{"formula": "tungsten carbide", "sg": "P-6m2", "case": "Ag dissolved, chemical potentials bounded by the elemental phases or spontaneous vacancy formation, competing compounds not considered", "xc": "r²SCAN", "remark": "this method missed its lab check", "equilibrium activation energy of diffusion by W vacancies, from its most stable site (W-rich) [eV]": 9.49, "equilibrium activation energy of diffusion by W vacancies, from its most stable site (C-rich) [eV]": 9.03}
{"formula": "tungsten disilicide", "sg": "I4/mmm", "case": "Ta dissolved, chemical potentials bounded by the elemental phases or spontaneous vacancy formation, competing compounds not considered", "xc": "r²SCAN", "remark": "this method missed its lab check; may not be converged with the cell's size; this route is in doubt", "equilibrium activation energy of diffusion by W vacancies, from its most stable site (W-rich) [eV]": 10.43, "equilibrium activation energy of diffusion by W vacancies, from its most stable site (Si-rich) [eV]": 9.49}